When Cu2ZnSnSSe3 (Cm) is calculated with DFT-PBEsol, the cell parameter a is 7.882 Å, the lattice constant b is 7.930 Å, the c is 6.840 Å, the mass per unit volume is 5.507 g/cm³, the mean nearest-neighbour distance is 2.346 Å and the cell angle beta (conventional cell) is 125.1 °.